- PtTe2F (C2/m, no. 12): r2SCAN+rVV10 maximum phonon frequency 420 cm-1, highest zone-center longitudinal optical phonon frequency 420 cm-1, average phonon frequency 150 cm-1, equivalent Debye temperature for the first phonon frequency moment 288 K, largest gap in the phonon spectrum 139 cm-1, vibrational energy at 0 K 27.9 meV/atom
- MnC4N6 (P42/mnm, no. 136): DFT-r2SCAN maximum phonon frequency 2334 cm-1, highest zone-center longitudinal optical phonon frequency 2334 cm-1, average phonon frequency 636 cm-1, equivalent Debye temperature for the first phonon frequency moment 1220 K, largest gap in the phonon spectrum 846 cm-1, vibrational energy at 0 K 118.3 meV/atom